Calculations on breakdown of OCHCC(O)O already adsorbed on iridium (100) into CC(O)O* and HCO* with RPBE//rev-vdW-DF2 (remark: not checked against measurements) yield a reaction energy (each species adsorbed separately) of -0.03 eV.
Calculations on the elementary step CH₃N(CH₃)CHCH₂* + * → N(CH₃)₂* + CH₂CH* on Al-terminated NiAl(100) with rev-vdW-DF2 (remark: not checked against measurements) yield a reaction energy (each species adsorbed separately) of -0.41 eV.
Calculations on the reaction Hf(N(CH3)2)4(NH3)* → Hf(HN(CH3)2)(N(CH3)2)3(NH2)* on Hf/N-terminated HfN(100) with rev-vdW-DF2 (remark: this method puts whole depositions too far uphill) yield a reaction energy (each species adsorbed separately) of -1.07 eV.
Calculations on the reaction AlCl3* + CuCl* → AlCl4* + Cu* on Al/Cu-terminated η2-CuAl(001) (axes b < c < a) with RPBE//rev-vdW-DF2 (remark: this method puts whole depositions too far uphill) yield a reaction energy (each species adsorbed separately) of 0.76 eV.